Relaxed structures from a DFT study of In on Si's site at the C core of the basal 90° Shockley partial in SiC (P63mc)

They can include metastable forms and reference structures, such as a clean host or a free molecule. Learned potentials proposed many of the starting structures, and made any amorphous part.

The defect in the dipole's cell (C448InSi447, charge -1), relaxed in r2SCAN:
896
Lattice="19.5304 -20.1947 -1.4829 17.7455 20.1947 1.5496 0 0 12.3107" pbc="T T T"
C 7.013 -2.987 -0.087
Si 5.338 -2.248 -0.106
C 19.085 -17.971 -0.03
Si 20.881 -17.347 -0.029
C 20.98 -15.45 -0.01
C 15.688 -15.425 -0.016
Si 17.463 -14.802 -0.01
Si 22.779 -14.829 -0.008
C 17.499 -12.908 0.012
C 22.812 -12.918 0.024
Si 15.738 -12.277 0.013
Si 21.043 -12.287 0.021
C 10.43 -10.418 0.023
C 15.737 -10.398 0.032
C 21.052 -10.388 0.04
Si 13.965 -9.78 0.032
Si 19.274 -9.76 0.04
C 8.65 -7.956 0.004
Si 10.422 -7.36 0.036
C 31.814 -5.315 0.026
Si 6.936 -4.855 -0.036
Si 28.18 -4.573 0.036
C 33.735 -2.812 -0.01
C 28.169 -2.599 0
Si 31.968 -2.15 -0.025
Si 26.389 -12.299 0.052
C 26.403 -10.381 0.057
Si 24.621 -9.742 0.05
C 13.943 -7.902 0.051
C 19.251 -7.863 0.06
C 24.617 -7.824 0.065
C 29.976 -7.818 0.053
Si 15.698 -7.26 0.06
Si 21.023 -7.229 0.066
Si 26.401 -7.173 0.067
C 10.416 -5.514 0.059
C 15.647 -5.377 0.085
C 20.969 -5.337 0.088
C 26.384 -5.251 0.081
Si 12.141 -4.821 0.083
Si 17.394 -4.728 0.091
Si 22.738 -4.691 0.095
C 12.089 -2.938 0.131
C 17.28 -2.836 0.115
C 22.622 -2.797 0.125
Si 15.484 -2.219 0.124
Si 20.794 -2.187 0.119
Si 26.226 -2.074 0.132
C 20.579 -0.303 0.139
Si 18.773 0.322 0.129
Si 10.324 -2.412 0.158
C 15.261 -0.335 0.152
Si 13.431 0.278 0.197
Si 24.048 0.37 0.195
C 25.842 -0.219 0.301
C 9.902 -0.585 0.459
C 8.315 -0.602 1.117
C 29.62 -0.194 1.301
C 4.438 -2.878 1.445
Si 7.896 -2.412 1.445
Si 2.715 -2.214 1.447
C 2.928 -0.32 1.408
Si 4.763 0.295 1.359
Si 31.41 0.386 1.423
C 4.94 2.184 1.421
Si 18.236 -17.333 1.508
C 23.658 -15.469 1.53
C 18.325 -15.441 1.526
Si 14.833 -14.777 1.526
Si 20.111 -14.812 1.531
C 14.857 -12.895 1.548
Si 13.093 -12.273 1.55
Si 7.768 -7.354 1.536
C 7.782 -5.501 1.519
C 30.998 -2.757 1.528
Si 34.669 -2.186 1.523
Si 29.209 -2.05 1.499
C 34.874 -0.292 1.487
Si 36.678 0.333 1.5
C 31.583 2.275 1.496
Si 6.806 2.755 1.455
Si 33.357 2.881 1.51
Si 28.166 3.02 1.524
C 6.825 4.68 1.494
C 28.179 4.868 1.539
Si 29.949 5.45 1.537
Si 10.432 10.445 1.546
C 15.801 12.309 1.529
C 21.101 12.281 1.532
Si 17.585 12.93 1.526
Si 22.873 12.886 1.533
Si 12.244 12.977 1.528
C 17.644 14.821 1.504
C 22.909 14.759 1.509
Si 19.435 15.449 1.5
Si 14.1 15.485 1.501
C 19.55 17.341 1.47
Si 17.809 17.993 1.468
C 20.15 -12.911 1.555
C 25.49 -12.941 1.58
Si 18.384 -12.283 1.555
Si 23.715 -12.295 1.567
C 13.089 -10.408 1.567
C 18.389 -10.393 1.575
C 23.727 -10.386 1.584
Si 11.315 -9.809 1.565
Si 16.615 -9.765 1.575
Si 21.944 -9.754 1.583
Si 27.295 -9.74 1.597
C 11.304 -7.949 1.576
C 16.589 -7.876 1.596
C 21.929 -7.848 1.602
C 27.299 -7.811 1.603
Si 13.055 -7.3 1.591
Si 18.353 -7.243 1.602
Si 23.708 -7.207 1.607
Si 29.082 -7.166 1.59
C 13.022 -5.428 1.618
C 18.297 -5.355 1.625
C 23.666 -5.307 1.628
C 29.094 -5.231 1.576
Si 9.547 -4.927 1.601
Si 14.754 -4.753 1.628
Si 20.055 -4.713 1.631
Si 30.926 -4.658 1.562
Si 25.446 -4.643 1.631
C 15.945 2.201 1.649
C 21.252 2.229 1.646
C 26.43 2.39 1.637
Si 17.705 2.837 1.64
Si 22.989 2.877 1.645
C 12.245 4.673 1.605
C 17.619 4.726 1.611
C 22.924 4.76 1.61
Si 8.63 5.289 1.558
Si 14.024 5.331 1.604
Si 19.382 5.364 1.607
Si 24.665 5.43 1.595
C 8.638 7.23 1.554
C 13.997 7.24 1.579
C 19.342 7.257 1.582
C 24.645 7.299 1.576
C 29.955 7.319 1.557
Si 12.207 7.864 1.57
Si 17.561 7.879 1.578
Si 22.871 7.893 1.578
Si 28.181 7.92 1.561
C 12.21 9.781 1.551
C 17.553 9.77 1.556
C 22.858 9.764 1.561
Si 15.778 10.407 1.55
Si 21.09 10.396 1.555
Si 26.399 10.378 1.564
C 9.566 -3.104 1.666
C 14.656 -2.862 1.661
C 19.936 -2.82 1.655
C 25.352 -2.743 1.668
Si 12.871 -2.262 1.68
Si 18.128 -2.202 1.655
Si 23.488 -2.156 1.669
C 17.925 -0.317 1.669
C 23.221 -0.278 1.721
Si 16.11 0.308 1.682
Si 21.421 0.338 1.682
C 10.547 2.085 1.666
Si 12.319 2.768 1.656
C 12.587 -0.381 1.763
Si 10.713 0.185 1.893
Si 26.624 0.545 1.882
Si 7.499 0.202 2.746
Si 28.832 0.548 2.804
C 5.621 -0.363 2.873
C 19.098 -17.97 3.04
Si 20.901 -17.346 3.04
Si 6.936 -4.859 3.045
C 7.012 -2.991 2.994
Si 5.336 -2.254 2.971
C 32.234 -0.263 2.976
Si 2.074 0.321 2.956
Si 34.033 0.349 3.021
C 7.69 2.102 2.993
C 2.236 2.213 2.98
C 34.197 2.239 3.048
C 29.006 2.394 3.041
Si 4.06 2.825 2.969
Si 30.765 2.943 3.042
Si 5.936 5.331 3.032
C 14.976 14.841 3.044
C 20.291 14.804 3.043
Si 22.072 15.422 3.039
Si 16.779 15.464 3.039
C 16.893 17.361 3.013
C 20.983 -15.45 3.065
C 15.687 -15.425 3.061
Si 17.462 -14.801 3.067
Si 22.78 -14.829 3.073
C 17.498 -12.907 3.089
C 22.815 -12.92 3.1
Si 15.737 -12.277 3.091
Si 21.044 -12.287 3.098
Si 26.391 -12.314 3.124
C 10.43 -10.419 3.1
C 15.737 -10.397 3.11
C 21.053 -10.389 3.117
C 26.402 -10.391 3.13
Si 13.964 -9.78 3.11
Si 19.274 -9.76 3.118
Si 24.622 -9.746 3.127
C 8.65 -7.957 3.081
C 13.943 -7.903 3.128
C 19.252 -7.863 3.138
C 24.617 -7.827 3.143
C 29.976 -7.821 3.129
Si 10.423 -7.362 3.115
Si 15.698 -7.26 3.137
Si 21.024 -7.23 3.144
Si 26.401 -7.173 3.144
C 10.416 -5.516 3.14
C 31.814 -5.315 3.104
Si 28.18 -4.572 3.113
C 33.734 -2.812 3.068
C 28.169 -2.599 3.078
Si 31.967 -2.149 3.053
Si 9.552 2.687 3.143
C 9.533 4.627 3.119
C 14.942 4.71 3.149
C 25.547 4.831 3.135
C 30.812 4.816 3.07
Si 11.323 5.294 3.133
Si 16.713 5.353 3.145
Si 22.033 5.381 3.144
Si 27.302 5.465 3.089
C 11.314 7.221 3.111
C 16.675 7.252 3.12
C 21.998 7.266 3.121
C 27.296 7.325 3.098
Si 9.532 7.867 3.094
Si 14.887 7.872 3.114
Si 20.222 7.883 3.118
Si 25.521 7.911 3.111
C 9.54 9.794 3.084
C 14.885 9.773 3.093
C 20.209 9.766 3.097
C 25.513 9.77 3.104
Si 13.107 10.417 3.087
Si 18.44 10.403 3.091
Si 23.739 10.384 3.097
C 13.129 12.33 3.069
C 18.459 12.298 3.069
C 23.741 12.255 3.078
Si 14.922 12.944 3.064
Si 20.236 12.917 3.067
C 15.647 -5.377 3.162
C 20.969 -5.338 3.165
C 26.384 -5.251 3.158
Si 12.141 -4.822 3.161
Si 17.394 -4.728 3.168
Si 22.738 -4.691 3.173
C 12.089 -2.938 3.209
C 17.281 -2.836 3.192
C 22.622 -2.797 3.203
Si 10.324 -2.412 3.232
Si 15.485 -2.22 3.202
Si 20.795 -2.187 3.197
Si 26.226 -2.074 3.21
C 15.263 -0.335 3.23
C 20.58 -0.303 3.216
Si 18.773 0.322 3.206
C 13.263 2.169 3.203
C 18.611 2.215 3.182
C 23.868 2.26 3.19
Si 15.029 2.817 3.186
Si 20.361 2.851 3.179
Si 25.571 2.97 3.174
C 20.279 4.737 3.15
Si 13.434 0.277 3.275
Si 24.048 0.37 3.273
C 25.842 -0.219 3.378
C 9.904 -0.58 3.529
C 8.314 -0.569 4.176
C 29.619 -0.194 4.378
Si 4.763 0.293 4.441
C 4.437 -2.879 4.522
Si 7.892 -2.397 4.518
Si 2.715 -2.213 4.526
C 2.931 -0.319 4.487
Si 31.409 0.386 4.5
C 4.936 2.183 4.504
Si 6.784 2.762 4.512
C 19.554 17.347 4.544
Si 17.812 17.995 4.545
C 18.004 19.89 4.519
Si 18.236 -17.333 4.578
C 23.658 -15.47 4.609
C 18.326 -15.44 4.602
Si 14.833 -14.777 4.604
Si 20.111 -14.812 4.607
C 14.857 -12.895 4.626
C 20.15 -12.911 4.631
Si 13.093 -12.273 4.627
Si 18.384 -12.283 4.632
Si 23.715 -12.296 4.645
C 13.089 -10.408 4.644
Si 11.315 -9.81 4.643
Si 7.769 -7.355 4.614
C 7.782 -5.503 4.597
Si 30.925 -4.658 4.639
C 30.998 -2.757 4.605
Si 34.67 -2.185 4.6
Si 29.209 -2.05 4.576
C 34.877 -0.292 4.563
Si 36.683 0.333 4.575
C 31.581 2.275 4.574
Si 33.354 2.882 4.587
Si 28.166 3.02 4.601
C 6.822 4.676 4.573
C 28.179 4.868 4.617
Si 8.629 5.284 4.639
Si 29.949 5.45 4.615
C 8.639 7.221 4.633
C 29.955 7.318 4.635
Si 12.205 7.863 4.647
Si 28.181 7.92 4.639
C 12.21 9.78 4.628
C 17.553 9.77 4.634
C 22.858 9.764 4.639
Si 10.432 10.44 4.622
Si 15.778 10.407 4.628
Si 21.09 10.395 4.633
Si 26.399 10.377 4.642
C 15.802 12.309 4.606
C 21.101 12.28 4.61
Si 17.586 12.931 4.604
Si 22.873 12.885 4.611
Si 12.244 12.976 4.605
C 17.645 14.823 4.581
C 22.909 14.759 4.587
Si 14.1 15.485 4.579
Si 19.437 15.452 4.576
C 25.49 -12.942 4.654
C 18.389 -10.393 4.652
C 23.727 -10.386 4.662
Si 16.615 -9.765 4.653
Si 21.944 -9.754 4.661
Si 27.295 -9.74 4.671
C 11.305 -7.95 4.654
C 16.59 -7.876 4.673
C 21.929 -7.848 4.68
C 27.299 -7.811 4.678
Si 13.056 -7.3 4.669
Si 18.353 -7.243 4.68
Si 23.708 -7.207 4.685
Si 29.082 -7.166 4.666
C 13.022 -5.428 4.696
C 18.297 -5.355 4.702
C 23.666 -5.307 4.705
C 29.094 -5.231 4.653
Si 9.544 -4.922 4.678
Si 14.754 -4.754 4.706
Si 20.055 -4.713 4.709
Si 25.446 -4.643 4.708
C 9.562 -3.094 4.743
C 14.657 -2.862 4.738
C 19.937 -2.82 4.733
C 25.352 -2.743 4.746
Si 18.128 -2.202 4.733
Si 23.488 -2.156 4.746
C 17.926 -0.317 4.747
C 10.523 2.081 4.726
C 15.952 2.201 4.727
C 21.252 2.229 4.723
C 26.43 2.39 4.715
Si 12.313 2.766 4.725
Si 17.708 2.837 4.717
Si 22.989 2.876 4.723
C 12.243 4.671 4.682
C 17.621 4.726 4.688
C 22.924 4.76 4.687
Si 14.024 5.33 4.681
Si 19.383 5.365 4.684
Si 24.665 5.43 4.673
C 13.995 7.24 4.656
C 19.343 7.257 4.66
C 24.645 7.299 4.654
Si 17.561 7.879 4.655
Si 22.871 7.893 4.656
Si 12.872 -2.262 4.757
C 12.586 -0.381 4.84
C 23.221 -0.278 4.798
Si 16.113 0.308 4.759
Si 21.421 0.339 4.759
Si 10.71 0.18 4.968
Si 26.624 0.545 4.96
Si 7.5 0.201 5.818
Si 28.832 0.548 5.882
Si 5.335 -2.255 6.049
C 5.622 -0.365 5.951
Si 2.074 0.321 6.035
C 7.69 2.099 6.014
C 19.084 -17.971 6.11
Si 20.88 -17.347 6.109
C 20.98 -15.45 6.141
C 15.688 -15.425 6.139
Si 17.463 -14.802 6.145
Si 6.934 -4.86 6.119
C 7.008 -2.994 6.065
C 33.735 -2.812 6.145
Si 31.967 -2.149 6.13
C 32.234 -0.263 6.052
Si 34.033 0.349 6.096
C 2.236 2.213 6.056
C 34.197 2.239 6.121
C 29.006 2.394 6.119
Si 4.059 2.824 6.056
Si 30.765 2.943 6.12
C 30.812 4.816 6.148
Si 5.936 5.329 6.117
C 13.129 12.33 6.146
C 18.459 12.298 6.146
Si 14.922 12.945 6.142
Si 20.236 12.917 6.144
C 14.977 14.841 6.121
C 20.29 14.805 6.12
Si 22.072 15.421 6.117
Si 16.78 15.465 6.116
C 16.895 17.362 6.09
Si 22.779 -14.828 6.154
C 17.5 -12.908 6.167
C 22.812 -12.918 6.176
Si 15.738 -12.277 6.168
Si 21.043 -12.287 6.175
Si 26.389 -12.3 6.197
C 10.43 -10.419 6.178
C 15.737 -10.398 6.187
C 21.052 -10.388 6.195
C 26.403 -10.382 6.204
Si 13.965 -9.781 6.187
Si 19.274 -9.76 6.195
Si 24.621 -9.742 6.205
C 8.65 -7.956 6.16
C 13.943 -7.903 6.206
C 19.251 -7.863 6.215
C 24.617 -7.824 6.22
C 29.976 -7.819 6.205
Si 10.422 -7.36 6.192
Si 15.698 -7.26 6.215
Si 21.023 -7.229 6.221
Si 26.401 -7.174 6.221
C 10.416 -5.514 6.215
C 15.647 -5.377 6.24
C 20.969 -5.337 6.243
C 26.384 -5.251 6.236
C 31.814 -5.315 6.181
Si 12.142 -4.822 6.239
Si 17.394 -4.728 6.246
Si 28.18 -4.573 6.191
C 28.169 -2.599 6.155
Si 9.552 2.686 6.216
C 9.532 4.625 6.197
C 14.943 4.71 6.226
C 20.279 4.737 6.228
C 25.547 4.831 6.213
Si 11.323 5.293 6.212
Si 16.714 5.353 6.222
Si 22.033 5.381 6.222
Si 27.302 5.465 6.167
C 11.314 7.221 6.188
C 16.676 7.252 6.197
C 21.998 7.266 6.199
C 27.296 7.325 6.176
Si 9.531 7.866 6.174
Si 14.887 7.872 6.191
Si 20.222 7.882 6.196
Si 25.521 7.911 6.189
C 9.54 9.793 6.16
C 14.885 9.773 6.17
C 20.209 9.765 6.175
C 25.513 9.77 6.182
Si 13.107 10.417 6.164
Si 18.44 10.403 6.169
Si 23.739 10.384 6.175
C 23.741 12.255 6.155
Si 22.738 -4.691 6.25
C 12.091 -2.94 6.286
C 17.281 -2.836 6.27
C 22.622 -2.797 6.28
Si 10.328 -2.413 6.309
Si 15.485 -2.22 6.279
Si 20.795 -2.187 6.275
Si 26.226 -2.074 6.287
C 15.264 -0.336 6.306
C 20.58 -0.303 6.294
Si 18.773 0.322 6.284
C 13.267 2.169 6.271
C 18.611 2.215 6.261
C 23.868 2.26 6.268
Si 15.031 2.817 6.258
Si 20.36 2.851 6.258
Si 25.571 2.97 6.252
Si 13.436 0.277 6.351
Si 24.048 0.37 6.351
C 25.842 -0.219 6.456
C 9.908 -0.584 6.603
C 8.322 -0.595 7.229
C 29.62 -0.194 7.456
Si 4.764 0.293 7.523
C 4.437 -2.879 7.601
Si 7.894 -2.406 7.585
Si 2.714 -2.215 7.604
C 2.928 -0.321 7.566
C 34.874 -0.293 7.64
Si 31.41 0.386 7.578
C 4.939 2.182 7.586
Si 6.805 2.751 7.569
C 19.554 17.347 7.622
Si 17.812 17.995 7.623
C 18.004 19.89 7.596
Si 18.238 -17.335 7.658
C 23.658 -15.469 7.687
C 18.326 -15.442 7.68
Si 14.834 -14.778 7.681
Si 20.112 -14.814 7.686
C 14.858 -12.895 7.704
C 20.152 -12.912 7.71
C 25.479 -12.904 7.715
Si 13.093 -12.273 7.705
Si 18.385 -12.284 7.71
Si 23.71 -12.281 7.719
C 13.089 -10.408 7.722
C 18.389 -10.394 7.73
C 23.721 -10.375 7.739
Si 11.315 -9.809 7.72
Si 16.615 -9.766 7.731
Si 21.942 -9.749 7.739
Si 27.293 -9.74 7.75
C 11.304 -7.949 7.731
Si 7.769 -7.353 7.692
Si 13.056 -7.3 7.747
Si 29.081 -7.167 7.744
C 7.782 -5.5 7.675
C 29.094 -5.231 7.731
Si 30.925 -4.658 7.717
C 30.998 -2.757 7.682
Si 34.669 -2.186 7.677
Si 29.209 -2.05 7.654
Si 36.678 0.333 7.651
C 31.583 2.274 7.651
Si 33.357 2.881 7.664
Si 28.166 3.02 7.679
C 6.824 4.676 7.655
C 28.179 4.868 7.695
Si 8.627 5.286 7.721
Si 29.949 5.45 7.693
C 8.638 7.228 7.713
C 13.997 7.241 7.733
C 19.342 7.257 7.738
C 24.645 7.299 7.732
C 29.955 7.318 7.713
Si 12.207 7.863 7.724
Si 17.561 7.879 7.733
Si 22.871 7.893 7.734
Si 28.181 7.92 7.717
C 12.209 9.78 7.705
C 17.553 9.77 7.711
C 22.858 9.764 7.717
Si 10.432 10.444 7.697
Si 15.778 10.407 7.705
Si 21.09 10.395 7.71
Si 26.399 10.378 7.72
C 15.802 12.309 7.684
C 21.101 12.28 7.688
Si 17.586 12.931 7.681
Si 22.872 12.884 7.689
Si 12.244 12.977 7.682
C 17.645 14.823 7.659
C 22.908 14.757 7.664
Si 14.1 15.486 7.656
Si 19.437 15.451 7.654
C 16.59 -7.876 7.751
C 21.927 -7.845 7.757
C 27.298 -7.81 7.757
Si 18.353 -7.243 7.758
Si 23.708 -7.206 7.762
C 13.022 -5.428 7.774
C 18.297 -5.355 7.78
C 23.666 -5.306 7.783
Si 9.546 -4.923 7.756
Si 14.754 -4.754 7.784
Si 20.055 -4.713 7.786
Si 25.446 -4.643 7.786
C 9.564 -3.096 7.818
C 14.657 -2.862 7.816
C 19.936 -2.82 7.811
C 25.352 -2.743 7.823
Si 12.873 -2.262 7.835
Si 18.128 -2.202 7.811
Si 23.488 -2.156 7.824
C 17.925 -0.317 7.825
Si 16.111 0.308 7.837
Si 21.421 0.338 7.837
C 10.559 2.084 7.785
C 15.946 2.201 7.805
C 21.252 2.229 7.802
C 26.43 2.39 7.793
Si 12.325 2.768 7.794
Si 17.706 2.837 7.795
Si 22.989 2.876 7.8
C 12.246 4.673 7.758
C 17.619 4.726 7.766
C 22.924 4.76 7.765
Si 14.025 5.332 7.758
Si 19.382 5.364 7.762
Si 24.665 5.43 7.751
C 12.59 -0.382 7.916
C 23.221 -0.278 7.876
Si 10.718 0.186 8.039
Si 26.624 0.545 8.038
Si 7.526 0.189 8.869
C 7.819 2.021 8.931
C 5.624 -0.362 9.029
Si 28.832 0.548 8.96
C 7.015 -2.982 9.145
Si 5.337 -2.249 9.127
C 32.234 -0.263 9.13
Si 2.061 0.318 9.111
C 2.193 2.211 9.115
Si 4.009 2.815 9.125
C 19.089 -17.972 9.196
Si 20.888 -17.349 9.196
C 20.982 -15.452 9.221
C 15.688 -15.425 9.216
Si 17.464 -14.803 9.223
Si 22.782 -14.827 9.229
C 17.5 -12.909 9.245
Si 15.738 -12.277 9.246
C 8.65 -7.956 9.237
Si 6.937 -4.853 9.199
C 33.735 -2.812 9.223
C 28.169 -2.599 9.233
Si 31.968 -2.15 9.208
Si 34.033 0.348 9.174
C 34.198 2.238 9.2
C 29.007 2.395 9.196
Si 30.766 2.943 9.198
C 30.812 4.816 9.226
Si 5.934 5.375 9.192
Si 27.302 5.465 9.245
Si 9.538 7.88 9.249
C 9.542 9.803 9.235
C 14.884 9.773 9.248
Si 13.106 10.417 9.241
Si 18.44 10.403 9.247
C 13.128 12.33 9.224
C 18.459 12.298 9.224
C 23.741 12.256 9.233
Si 14.921 12.944 9.219
Si 20.236 12.917 9.222
C 14.976 14.84 9.198
C 20.29 14.803 9.197
Si 22.072 15.421 9.195
Si 16.779 15.464 9.193
C 16.892 17.361 9.166
C 22.818 -12.913 9.256
Si 21.046 -12.286 9.253
Si 26.391 -12.311 9.28
C 10.43 -10.419 9.256
C 15.737 -10.398 9.265
C 21.052 -10.387 9.273
C 26.401 -10.385 9.286
Si 13.965 -9.781 9.265
Si 19.274 -9.76 9.273
Si 24.621 -9.741 9.283
C 13.943 -7.903 9.284
C 19.251 -7.862 9.293
C 24.616 -7.823 9.298
C 29.975 -7.819 9.284
Si 10.422 -7.359 9.27
Si 15.698 -7.26 9.293
Si 21.022 -7.228 9.299
Si 26.401 -7.173 9.299
C 10.415 -5.513 9.294
C 15.647 -5.377 9.318
C 20.969 -5.336 9.321
C 26.384 -5.251 9.314
C 31.814 -5.315 9.259
Si 12.141 -4.821 9.316
Si 17.394 -4.728 9.324
Si 22.738 -4.691 9.328
Si 28.18 -4.573 9.268
C 17.281 -2.836 9.348
C 18.61 2.215 9.339
C 23.868 2.26 9.346
Si 9.562 2.674 9.262
Si 15.025 2.817 9.339
Si 20.36 2.851 9.335
Si 25.571 2.97 9.33
C 9.53 4.626 9.274
C 14.941 4.71 9.304
C 20.279 4.737 9.306
C 25.547 4.831 9.29
Si 11.319 5.293 9.287
Si 16.712 5.353 9.3
Si 22.033 5.381 9.3
C 11.316 7.222 9.264
C 16.675 7.252 9.275
C 21.998 7.266 9.276
C 27.296 7.325 9.254
Si 14.887 7.872 9.269
Si 20.222 7.882 9.273
Si 25.521 7.911 9.267
C 20.209 9.765 9.253
C 25.513 9.77 9.26
Si 23.739 10.384 9.253
C 12.089 -2.938 9.363
C 22.622 -2.797 9.358
Si 10.324 -2.408 9.386
Si 15.484 -2.22 9.357
Si 20.794 -2.187 9.352
Si 26.226 -2.074 9.365
C 15.262 -0.335 9.385
C 20.579 -0.303 9.372
Si 13.432 0.277 9.43
Si 18.773 0.322 9.362
Si 24.048 0.37 9.429
C 13.257 2.169 9.354
C 25.842 -0.219 9.534
C 9.907 -0.578 9.678
C 8.317 -0.558 10.331
C 29.62 -0.194 10.534
C 2.901 -0.347 10.643
Si 4.72 0.276 10.597
Si 18.239 -17.335 10.739
C 4.435 -2.877 10.678
Si 7.894 -2.387 10.673
Si 2.703 -2.225 10.681
Si 29.209 -2.05 10.732
C 34.874 -0.293 10.719
Si 36.678 0.331 10.731
Si 31.41 0.386 10.656
C 4.703 2.113 10.659
C 31.583 2.274 10.729
In 6.762 2.77 10.654
Si 33.357 2.881 10.742
C 6.831 4.918 10.737
C 17.644 14.821 10.736
C 22.91 14.761 10.742
Si 19.435 15.448 10.73
Si 14.1 15.485 10.734
C 19.549 17.34 10.697
Si 17.808 17.993 10.699
C 17.995 19.887 10.671
C 23.658 -15.469 10.763
C 18.326 -15.442 10.759
Si 14.834 -14.778 10.759
Si 20.112 -14.814 10.763
C 14.858 -12.895 10.781
C 20.151 -12.912 10.787
C 25.479 -12.903 10.831
Si 13.093 -12.273 10.783
Si 18.385 -12.284 10.788
Si 23.711 -12.28 10.805
C 13.09 -10.408 10.8
C 18.389 -10.394 10.808
C 23.721 -10.375 10.817
Si 11.315 -9.809 10.798
Si 16.615 -9.766 10.808
Si 21.942 -9.749 10.816
Si 27.293 -9.74 10.828
C 11.305 -7.949 10.808
C 16.589 -7.876 10.829
C 21.927 -7.845 10.835
C 27.298 -7.81 10.835
Si 7.769 -7.352 10.769
Si 13.056 -7.3 10.824
Si 18.353 -7.243 10.835
Si 23.707 -7.206 10.84
Si 29.081 -7.167 10.823
C 7.782 -5.499 10.752
C 29.094 -5.231 10.809
Si 9.544 -4.918 10.833
Si 30.926 -4.658 10.795
C 30.999 -2.758 10.76
Si 34.669 -2.186 10.755
Si 28.166 3.02 10.757
C 12.242 4.672 10.837
C 17.619 4.726 10.844
C 22.923 4.76 10.843
C 28.179 4.868 10.772
Si 8.634 5.33 10.796
Si 14.022 5.33 10.836
Si 19.382 5.364 10.84
Si 24.665 5.43 10.828
Si 29.949 5.45 10.77
C 13.996 7.24 10.811
C 8.662 7.261 10.789
C 19.342 7.257 10.816
C 24.645 7.299 10.81
C 29.955 7.318 10.791
Si 12.206 7.864 10.802
Si 17.561 7.879 10.811
Si 22.871 7.893 10.811
Si 28.181 7.92 10.794
C 12.209 9.781 10.783
C 17.552 9.77 10.789
C 22.858 9.764 10.794
Si 10.432 10.444 10.777
Si 15.777 10.407 10.783
Si 21.09 10.396 10.788
Si 26.399 10.378 10.798
C 15.801 12.309 10.762
C 21.101 12.281 10.765
Si 17.585 12.93 10.759
Si 22.873 12.886 10.767
Si 12.244 12.976 10.76
C 13.022 -5.427 10.851
C 18.297 -5.355 10.858
C 23.666 -5.306 10.861
Si 14.754 -4.753 10.861
Si 20.055 -4.713 10.864
Si 25.446 -4.643 10.864
C 9.562 -3.09 10.898
C 14.655 -2.861 10.893
C 19.936 -2.82 10.889
C 25.352 -2.743 10.901
Si 12.87 -2.261 10.913
Si 18.128 -2.202 10.888
Si 23.488 -2.156 10.902
C 17.925 -0.317 10.903
Si 16.11 0.308 10.915
Si 21.421 0.338 10.915
C 10.517 2.08 10.88
C 15.945 2.201 10.883
C 21.252 2.229 10.879
C 26.431 2.39 10.871
Si 12.304 2.766 10.879
Si 17.705 2.837 10.873
Si 22.989 2.876 10.878
C 12.584 -0.381 10.996
C 23.221 -0.278 10.954
Si 10.704 0.184 11.123
Si 26.624 0.545 11.115
Si 7.519 0.207 12.01
Si 28.832 0.548 12.038
C 5.623 -0.358 12.105
C 32.234 -0.263 12.208
Si 2.062 0.318 12.191
C 2.196 2.211 12.231
Si 4.012 2.814 12.209
C 16.893 17.36 12.245
Si 34.033 0.348 12.253
C 34.198 2.238 12.28
C 29.007 2.395 12.274
Si 30.766 2.943 12.276
C 30.812 4.816 12.303
Si 5.933 5.377 12.273
Si 27.302 5.465 12.322
C 11.317 7.225 12.345
C 27.296 7.325 12.332
Si 9.539 7.881 12.329
Si 14.887 7.872 12.347
Si 25.521 7.911 12.344
C 9.542 9.804 12.32
C 14.884 9.772 12.325
C 20.209 9.766 12.33
C 25.513 9.77 12.338
Si 13.106 10.417 12.319
Si 18.44 10.403 12.324
Si 23.739 10.385 12.33
C 13.128 12.33 12.302
C 18.459 12.298 12.302
C 23.741 12.256 12.311
Si 14.921 12.944 12.297
Si 20.236 12.918 12.3
C 14.976 14.84 12.276
C 20.29 14.804 12.276
Si 22.072 15.423 12.272
Si 16.779 15.464 12.272
C 7.809 2.022 12.38
C 13.254 2.17 12.432
C 18.61 2.215 12.416
C 23.868 2.26 12.423
Si 9.565 2.677 12.399
Si 15.023 2.817 12.416
Si 20.36 2.851 12.413
Si 25.571 2.97 12.407
C 9.535 4.631 12.352
C 14.941 4.71 12.381
C 20.279 4.737 12.383
C 25.547 4.831 12.368
Si 11.32 5.296 12.367
Si 16.712 5.352 12.377
Si 22.033 5.381 12.378
C 16.675 7.251 12.353
C 21.998 7.266 12.354
Si 20.222 7.883 12.351
C 17.995 19.887 13.754
